First-principles data

| compound | space group | theory | mean plasma frequency [eV] |
|---|---|---|---|
| orthorhombic barium monosilicide | Cmcm | r²SCAN+rVV10, from the Fermi surface | 1.78 |
| orthorhombic IrBe3 | Immm | r²SCAN, from the Fermi surface | 5.30 |
| Mo3B4 | Immm | r²SCAN, from the Fermi surface | 5.96 |
| tetragonal Sr5HgGe2 | I4/mcm | PBE, from the Fermi surface | 1.36 |
| cubic titanium monoxide | - | r²SCAN, from the Fermi surface | 5.64 |
| cubic hafnium dodecaboride | Fm-3m | r²SCAN, from the Fermi surface | 6.79 |
| NaMoN2 | P63/mmc | PBE, from the Fermi surface | 3.85 |
| tetragonal YRuSi | P4/nmm | r²SCAN, from the Fermi surface | 3.45 |
| orthorhombic ScCd7 | Cmcm | r²SCAN, from the Fermi surface | 4.22 |
| Fe2RhPt | I4/mmm | r²SCAN, from the Fermi surface | 4.45 |
| tetragonal La3Ni4As4O2 | I4/mmm | r²SCAN, from the Fermi surface | 3.43 |
| tetragonal Mn2Pd4As | I4/mmm | r²SCAN, from the Fermi surface | 3.30 |
| NbFe2Ir5 | I4/mmm | r²SCAN, from the Fermi surface | 3.20 |
| orthorhombic Ti2MoGa | Cmcm | r²SCAN, from the Fermi surface | 3.15 |
| orthorhombic CsP2 | Cmcm | r²SCAN+rVV10, from the Fermi surface | 2.14 |
| tetragonal copper manganese arsenide | - | r²SCAN, from the Fermi surface | 2.14 |